According to r2SCAN+rVV10, C12H24Si3 (space group Fdd2) has an avg. Bader vol. (Si) of 4.4 Å3, an avg. Bader vol. (C) of 16.6 Å3 and an avg. Bader vol. (H) of 7.4 Å3.
According to r²SCAN, orthorhombic YScPdAu (space group Amm2) has a plasma frequency of 3.89 eV, an RMS Fermi velocity of 4.51 ×10⁵ m/s, an electrical resistivity times electron MFP of 15.9 ×10⁻¹⁶ Ω m², a smallest principal plasma frequency of 3.16 eV, a max. plasma freq. of 4.31 eV and a best-axis ρλ of 13.2 ×10⁻¹⁶ Ω m².
At the r2SCAN+U+rVV10 level, orthorhombic (NH₄)₂TiF₅ (space group Pnma) shows a Curie temperature of 0.18 K, a mean-field critical temperature of 0.48 K, a Weiss constant θ of 0.48 K, a bandwidth of the spin-wave dispersion of 0.40 meV, a spin-wave stiffness of 0.38 meV Å² and an A_exch of 0.00 pJ/m.
At the r²SCAN level, rhombohedral Y₃S₂ (space group R-3m) shows a formation energy from the elements of -1.83 eV per atom.
According to r2SCAN+U, orthorhombic LaMo₂F₁₁ (space group Ibam) has a density-of-states mass of conduction electrons of 4.1 mₑ, an effective density of states at the conduction band edge at 300 K of 2.1e+20 per cm³, an energy separation to the next conduction band of the same spin of 0.21 eV, a hole effective mass m_h* of 13 mₑ, a m*_DOS,h of 16 mₑ and an effective DOS N_v (T = 300 K) of 1.6e+21 per cm³.
According to r²SCAN, Fe5Co (space group P2/m) has a cell volume per atom of 11.6 Å^3/atom.
At the r²SCAN level, orthorhombic MoFeB (space group Cmcm) shows a largest local spin moment inside an integration sphere of 2.65 μB.
At the r2SCAN+rVV10 level, tetragonal Na₄PoSe (space group P4/mmm) shows an in-plane (ab) hole effective mass of 0.76 mₑ and a m_h* (∥ c) of 32 mₑ.